HSE gives a neutral Te-on-S antisite (site 4 of 4) in a sheet of W2MoS4Te2 (27-atom cell) a theoretical widest gap near the Fermi level of 1.959 eV and a theoretical gap between filled and empty levels of 1.959 eV.